First-principles data

- monoclinic HfO2 (P21/c), Ti at the Hf position (Ti_{Hf}), charge -2, spin 1, about C1 symmetry, nucleus: O with 3 Hf at 2.10 to 2.18 Å and 1 Ti at 2.25 Å, 2.25 Å from the atom with the most spin: DD-PBE0 on HSE06 geometries (remark: the sign means little, as η is near 1) quadrupole coupling eQVzz/h of ¹⁷O -0.64 MHz
- SiCl2 on the (0001) surface of ruthenium: detailed balance with unit sticking on optB88-vdW//rev-vdW-DF2 (remark: the same calculation in rev-vdW-DF2 missed its lab check on binding energies) log10 of the desorption rate constant in s⁻¹ (200 °C) -17.0, log10 of the desorption rate constant in s⁻¹ (300 °C) -11.1, log10 of the desorption rate constant in s⁻¹ (400 °C) -7.0
- α-cristobalite SiO2(101) with 4.9 single silanols per nm², N atom (in H3N2Ru; bonded to 2 H, N and Ru) of the adsorbed product of the step O-Ru(C5H5)* + N2H4 → O-Ru(NHNH2)* + CpH (earlier: RuCp2 binds at O-H and loses Cp as CpH), coverage 0.61 per nm²: PBEsol ΔSCF on r2SCAN+rVV10 geometries (remark: its lab check passed, but had no case like this; the product may have lower forms) core-level N 1s binding energy (from the vacuum level of the adsorbate-free surface, calibrated to one measured line) 407.41 eV
- beta-Ga2O3, As at the O position (As_{O}), 4-coordinate O site, mean O–Ga bond length 2.01 Å, spin-only moments 0 μB (charge +5) and 1 μB (charge +4): hybrid DFT (HSE06) (remark: it has rearranged away from the named sites; the same atoms are lower as another defect; one charge is never the lowest (negative U); an unsure charge correction) mass-weighted displacement ΔQ between the charge states (+5/+4) 3.89 amu^½ Å, largest displacement of an atom between the charge states (+5/+4) 0.27 Å
- amorphous form of InGaZnO4, Ga atom (bonded to 4 O; 3.14 Å from the defect) at an O vacancy (charge +2; the missing O was bonded to 1 In, 1 Ga and 2 Zn; nearest metals Zn at 1.9 Å, Ga at 2.1 Å, Zn at 2.5 Å, In at 3.0 Å and Ga at 3.1 Å): DFT (r2SCAN) (remark: such values missed their lab check; a learned potential made the glass) quadrupole coupling C_Q of ⁷¹Ga -17.5 MHz, field-gradient asymmetry η 0.64
- Si(110), with one H on each top Si atom, reaction Si-H* + PCl3 → Si-Cl* + PHCl2, 1.25 nm² cell, gas at 10 Pa: transition-state theory on r2SCAN+rVV10 (remark: this method missed its lab check on sticking probabilities) Arrhenius activation energy of the reaction from the adsorbed state (250 °C) 1.89 eV, log10 of the prefactor of the reaction from the adsorbed state in s⁻¹ (250 °C) 12.1, log10 of the rate constant of the reaction from the adsorbed state in s⁻¹ (250 °C) -6.1, log10 of the reverse rate constant in s⁻¹ (250 °C) -11.3, log10 of the reaction probability per collision (250 °C) -20.1
- 4H-SiC, Cu at the Si position (Cu_{Si}), 4H polytype, charge -2, spin 1/2, on the hexagonal site of Si, about Cs symmetry, nucleus: Si with 4 C at 1.82 to 1.90 Å, 3.08 Å from the atom with the most spin, mean of 4 alike: DD-PBE0 on HSE06 geometries net spin on the atom (in its Voronoi cell) 0.003 electrons
- (111) surface of iridium with 25% of its fcc hollows occupied by oxygen in a 2×2 superstructure, surface Ir atom (bonded to 9 Ir, and to O of the adsorbate; 1.2 Å below the adsorbate-free surface's top heavy atom) beside intact adsorbed O2, 0.98 nm⁻² coverage: r2SCAN+rVV10 shortest bond length Ir-Ir 2.71 Å, longest bond length Ir-Ir 2.76 Å, bond length Ir-O (to the adsorbate) 1.99 Å